Computed values

Formula	Space group	Case	Theory	Remark	Result
a-InZnO (In:Zn = 1:3)	-	In atom (bonded to 6 O; 3.45 Å from the defect) at an O vacancy holding two H (charge 0; as two H on metals; the missing O was bonded to 1 In and 3 Zn; nearest metals Zn at 2.1 Å, Zn at 2.1 Å, Zn at 2.3 Å, In at 2.3 Å and Zn at 3.2 Å)	LAK on r2SCAN geometries	such values missed their lab check, which had only other elements; a learned potential made the glass	¹¹⁵In NMR quadrupolar coupling parameter C_Q -138 MHz
AlN(10-10), with one NH2 on each top Al and one H on each top N	-	reaction NH2* + H2S → SH* + NH3 (surface group's replacement), 0.93 nm² cell	r2SCAN+rVV10	-	calculated E_LUMO − E_HOMO of the thin slab before the step (surface states counted) 4.14 eV; calculated final-state band gap Eg of the thin slab (with surface states, without any gas-phase product) 4.07 eV
(0001) face of beta-Si3N4 carrying 6.0 NH2 and 6.0 NH groups per square nanometer	-	etch step (*N)2(*NH)SiF + H2O(g) → (*N)2SiF(OH)···*NH2 (H2O adding across the Si-N back bond (to *NH); biaxially strained by -4%), 1.38 nm² surface cell	r2SCAN+rVV10	-	d(Si–O) of the new bond in the product 1.73 angstrom; d(N–H) of the new bond in the product 1.03 angstrom
ZB indium arsenide	-	Ga dopant on an In site, uncharged	DFT (r2SCAN)	-	Ga–As interatomic distance (4 closest As neighbours) 2.50 angstrom
loss of one Cl atom from adsorbed SiClI to the surface, forming SiI* and Cl*, on Si-terminated TaSi2(10-12)	-	-	harmonic transition-state theory on RPBE//rev-vdW-DF2	-	log10 of the forward rate constant in s⁻¹ at 200 °C 8.2; log10 of the forward rate constant in s⁻¹ at 300 °C 9.0; log10 of the forward rate constant in s⁻¹ at 400 °C 9.5; 300 °C reverse rate constant per site at unit coverages, log10(k/s⁻¹) 3.7
amorphous InGaZnO4 (cooled at 270 K/ps)	-	O atom (bonded to 1 In, 1 Ga and 1 Zn; to 2 In, 1 Ga and 1 Zn without the defect; 3.21 Å from the defect) at interstitial H (charge +1; as a hydroxyl; nearest metals Zn at 2.6 Å, Zn at 2.6 Å, Zn at 2.7 Å, In at 2.9 Å and Ga at 3.1 Å)	HSE06 on r2SCAN geometries	such values missed their lab check; a learned potential made the glass	C_Q(¹⁷O) 2.93 MHz
H at the coincidence interface of Cu(111) with Al-terminated wurtzite AlN(0001)	-	one solute atom per 0.72 nm², matched at 13:9 surface cells, rotated by 13.9°, AlN strained by -2.2% and -2.2%	DFT (r2SCAN)	not checked against measurements; an idealized interface, with no sites tried inside the AlN; the conductor would break within itself first; includes a transfer of charge that parted faces wouldn't have	free surface segregation energy, bulk Cu interstitial site → AlN fracture surface (negative when surface-bound) -1.39 eV
HfF4 (100)	-	reaction Hf(CF3COO)2* + 2 F* → Hf vacancy + HfF2(CF3COO)2(g) at a top Hf atom (originally bonded to 6 F), 1.52 nm² surface cell	ωB97M-V//r2SCAN+rVV10	not checked against measurements	desorption energy of the volatile etch product 4.77 eV
V_O with 2 added H near the a-SiO2/a-InGaZnO4 interface	-	at a depth of 6.4 Å in amorphous InGaZnO4 from interface 1	HISS	one site in one model; the glass itself may hold the carrier; the passivant doesn't stay bonded at the defect; includes a wider rearrangement of the stack; an unsure charge correction; its depth differs with its charge; the same calculation in HSE06 missed its lab check	trap energy ET − EV for the +4/+2 transition, with respect to the a-InGaZnO4 valence band 3.42 eV
diamond cubic Si	Fd-3m	interstitial Pt, charge +1, spin 1/2, about C2h symmetry, nucleus: Si with 4 Si at 2.32 to 2.60 Å and 1 Pt at 2.41 Å, 2.6 Å from the atom with the most spin, mean of 4 alike	r2SCAN on HSE06 geometries	probably depends on the cell's size	site spin magnetisation (Voronoi-cell integration) 0.020 electrons
Mo atom inserted into amorphous GeSe2	-	lowest-energy site per supercell, averaged over supercells	HSE06 on r2SCAN geometries	not checked against measurements; a learned potential made the glass; the guest binds to a flaw of the glass in some cells; charge or spin leaves the guest in some cells; inside a band	charge-state transition level (+3/+2) referenced to the VBM -0.46 eV
bare Mo(110)	-	C atom (bonded to H, N and C, and to Mo of the surface; one of 2 alike) of intact adsorbed imidazole, coverage 0.89 per nm²	r2SCAN on r2SCAN+rVV10 geometries	-	net Bader charge of the carbon atom in the ground state 0.15 e; C Bader charge (core-hole state, incl. hole charge) -0.84 e; Bader electron gain ΔN of the adsorbate in response to core ionization (overestimates the transferred charge) 0.86; initial-state ΔBE(C 1s) range across like atoms (max − min) 0.23 eV
polar orthorhombic HfO2 (space group Pca2_1) with 6.25% of the cations replaced by Y and 6.25% by Ta	-	(001) epitaxial film, -2% biaxial strain, alloy modeled by one Hf28Y2Ta2O64 SQS	r2SCAN+rVV10	-	Bader charge of Y (average) 2.24 e; Bader charge of Hf (average) 2.72 e; Bader charge of Ta (average) 3.04 e; Bader charge of O (average) -1.36 e
interstitial H in amorphous In-Ga-Zn-O with an In:Ga:Zn atomic ratio of 3:1:1	-	charge -1, hydroxyl O bonded to Zn at 2.14 Å and In at 2.16 and 2.22 Å, next O at 1.5 Å from H	DFT (r2SCAN)	a learned potential made the glass; this method's wavenumbers just missed their lab check	ω(O-H), harmonic stretch 2892 cm⁻¹; R_O-H 1.005 angstrom; Bader charge of H 0.63 e
sulfur-doped InAs (F-43m) with a dopant concentration of 2.8×10²⁰ atoms/cm³ (1.56% of the arsenic replaced)	-	ordered doping with neutral centers, lattice parameters constrained to undoped r2SCAN+rVV10 values, excluding spin-orbit coupling	TASK on r2SCAN geometries	the same calculation in HSE06 missed its lab check; the sampled k-points may miss some valleys	optical gap widening in a charged cell of the undoped host with as many extra electrons and a uniform positive background 1.221 eV; optical effective mass for the same electron doping modelled by a uniform neutralising background instead of dopants 0.255 m_0; unscreened plasma energy ħω_p of the undoped host at the same electron density in jellium 1.23 eV
Y single atom on free-standing 1L h-BN with a four-atom vacancy cluster (one N plus three neighbours) whose 6 rim atoms are substituted by O	-	adsorbed state, 68-atom supercell of the sheet	HSE06+rVV10 on r2SCAN+rVV10 geometries	-	HOMO energy referenced to vacuum at the atom-bearing face -2.46 eV; LUMO energy relative to the vacuum level on the atom's side -1.46 eV
a-In–Ga–Zn–O with cation ratio In:Ga:Zn = 10:1:1	-	In atom (with a share of the trapped electrons; neighbours O at 2.10, 2.19, 2.30, 2.37 and 2.59 Å; nearest metal In at 2.90 Å; 1.7 Å from the defect) at an O vacancy (charge 0; the missing O was bonded to 2 In and 1 Ga; nearest metals In at 1.7 Å, In at 1.8 Å, Ga at 2.2 Å, In at 3.6 Å and Zn at 3.8 Å)	r2SCAN ΔSCF	not checked against measurements; a learned potential made the glass; it may ionize in a larger cell	EB(In 3d) − ⟨EB(In 3d, defect-free film)⟩ -0.60 eV
bare monoclinic ZrO2(-111)	-	C atom (bonded to H, 2 C and Ru; one of 7 alike) of intact adsorbed Ru(EtCp)2, coverage 0.75 per nm²	r2SCAN ΔSCF on r2SCAN+rVV10 geometries	not checked against measurements	core-level C 1s binding-energy shift (relative to C bonded to H, 2 C and Ru in gaseous Ru(EtCp)2, 1.43, 1.43 and 2.18 Å from its heavy neighbours) 0.12 eV; initial-state part of the C 1s shift (relative to C bonded to H, 2 C and Ru in gaseous Ru(EtCp)2, 1.43, 1.43 and 2.18 Å from its heavy neighbours) 0.95 eV; final-state (screening) part of the C 1s shift (relative to C bonded to H, 2 C and Ru in gaseous Ru(EtCp)2, 1.43, 1.43 and 2.18 Å from its heavy neighbours) -0.83 eV
bare Ru(0001)	-	reaction HfCp(NMe2)3 → C11H22HfN3* + H* (by C-H scission; HfCp(NMe2)3 = (cyclopentadienyl)tris(dimethylamido)hafnium) at a full inhibitor layer of methanesulfonic acid (bound by MeSO3H → CH3SO3* + ½ H2; 5.7 per nm²), less one molecule per cell,, 1.57 nm² cell, gas at 10 Pa	transition-state theory on rev-vdW-DF2//r2SCAN+rVV10	not checked against measurements; a product has no bond to the surface, and might desorb; assumes that the H is carried off; the inhibitors move aside, over an unknown barrier; with estimated vibrations	log10 of the net turnover frequency in s⁻¹ at 150 °C, neglecting competing reactions -13.5; log10 of the net turnover frequency in s⁻¹ at 250 °C, neglecting competing reactions -12.3; log10 of the net turnover frequency in s⁻¹ at 350 °C, neglecting competing reactions -11.4
rutile-type TiO2 with 2 Sn substituted for Ti per 8 formula units	-	one quasi-random supercell, fully relaxed lattice, P1 symmetry, parent rutile axes a ≤ b	DFT-LDA	not checked against measurements; functionals disagree on how polar it is; the cell is polar, so this may be a frozen ferroelectric's response; undoped rutile TiO2 comes out much too soft; includes local shifts around the defects	P_ion (formal charges) 4.6 μC cm⁻²
reaction Ni(iPr-dad)2(g) + 2 SiH3N(CH3)2(g) → NiSi2(s) + iPr-dad(g) + CH3CHCH2(g) + 5/3 CH2CCH2(g) + 4 HCN(g) + 26/3 H2(g)	-	iPr-dad: 1,4-diisopropyl-1,4-diazabutadiene	ωB97M-V with measured sublimation enthalpies and rev-vdW-DF2's formation energy of the solid	this method missed its lab check	ΔHr at 298 K 9.07 eV
Li/1T-PtS2 monolayer with one upper-face S monovacancy (one Li atom, no substrate)	-	-	RPBE on r2SCAN+rVV10 geometries	not checked against measurements	out-of-plane diffusion barrier across the sheet from the top side, from the landing site 1.94 eV; through-sheet diffusion barrier from below, starting at the landing site 2.01 eV
regular Si-Si bond near the SiO2/strained-Si0.75Ge0.25(001) interface (lattice-matched in plane to Si)	-	1.6 Å into the Si0.75Ge0.25 from interface 1, total charge 0, reaction: Si-Si + NH3 → Si-NH2 + H-Si	HSE06 + transition-state theory with a kT/h prefactor	one path at one site in one model; the bonds that change differ from those named; not checked against measurements	log10 kr (s⁻¹, ZPE-corrected, T = 125 °C) -7.7; log10 kr (s⁻¹, ZPE-corrected, T = 400 °C) 1.0
vacancy-compensated Sc-doped Pca2₁ Hf0.5Zr0.5O2, Sc on 12.5% of cation sites and vacancies on 3.12% of O sites	-	zero stress, one Hf14Zr14Sc4O62 special quasirandom structure (SQS)	hybrid DFT (HSE06)	-	orientationally averaged static dielectric constant, clamped cell 25.4; εaa(0) at fixed strain, a being the long axis 19.6; static dielectric tensor component ε22 at constant strain 24.3; static relative permittivity εr along the polar c-axis at constant strain 32.3
IrH(PF3)* dissociation into IrH* and PF3* on the Al/Ir-terminated IrAl(110) surface	-	-	RPBE//rev-vdW-DF2	this method puts whole depositions too far uphill	ΔEr (each adsorbed species calculated separately) 0.40 eV
baddeleyite-type hafnium oxide	-	Br dopant on an O site, O site, CN = 3 (Hf), d_avg = 2.08 Å, M = 0 μB (q = +3), 1 μB (q = +2)	DFT (r2SCAN)	it has rearranged away from the named sites; one charge is never the lowest (negative U)	mass-weighted structural difference ΔQ = (Σ mi ΔR_i²)^½ between charge states +3 and +2 6.54 amu^½ Å; largest atomic displacement between the +3 and +2 charge states 0.52 angstrom
Hf0.5Zr0.5O2 in space group Pca2₁ (No. 29)	-	on a (001) polar-phase template at -1% epitaxial strain, in its own energetically favored orientation, one Hf16Zr16O64 quasirandom configuration	r2SCAN+rVV10	not checked against measurements	pseudocubic short-axis length 4.989 angstrom; intermediate edge length of the pseudocubic cell 5.096 angstrom; length of the longest pseudocubic cell edge 5.198 angstrom
YCo2B2	I4/mmm, #139	-	PBEsol + Boltzmann transport	the same calculation in r2SCAN missed its lab check	a-axis phonon-limited resistivity at 373 K 19.0 μΩ-cm; phonon-limited electrical resistivity along c at 373 K 10.9 μΩ-cm; phonon-limited electrical resistivity at 373 K, averaged over directions 15.2 μΩ-cm
TiN(111) slab capped by a complete O plane in place of the next N plane, with one O–H bond per three capping O atoms	-	B atom (bonded to 3 F, and to O of the surface) of intact adsorbed BF3, θ = 1.08 nm⁻²	RPBE ΔSCF on r2SCAN+rVV10 geometries	its lab check passed, but had no case like this; an idealized termination	EB(B 1s) (EF = 0, calibrated to one experimental line) 194.18 eV
a 2-atom W cluster on hydroxylated α-Al2O3(0001), with 15.3 bridging OH per nm²	-	unreacted with the surface	r2SCAN+rVV10	this method missed its lab check; may include a change of the surface itself; rests on an intact structure that is metastable against reacting with the surface; the flat form isn't level	energy of the heaped or upright form less the flat-lying form -0.16 eV
La/F co-substituted polar orthorhombic HfO2, La at 12.5% of the cation sublattice and F at 6.25% of the anion sublattice	-	σ = 0, one Hf28La4O60F4 SQS supercell, coherent polarization reversal with polar/spacer layer exchange	r2SCAN+rVV10	another path to the same state is lower	volume per cation at the transition state 36.76 Å^3; calculated band gap (at the transition state) 5.06 eV
O_N at the 180° (10-10) domain wall in wurtzite AlN	-	IDB* in the zigzag orientation, +2% equibiaxial strain transverse to the polarization, +1 charge state, 93 Å² of boundary per defect, propagation restricted to a planar wall	PBEsol on r2SCAN+rVV10 geometries	not checked against measurements; uncorrected for its images' field, which can attract the wall	ΔE‡ of the domain-wall step through the defect, easier direction 2.129 eV; Ea for the wall step through the defect, harder direction 2.297 eV; overall barrier to wall passage through the defect, lower-barrier direction 2.404 eV; ΔE_barrier for the DW to pass the defect, overall, harder direction 2.412 eV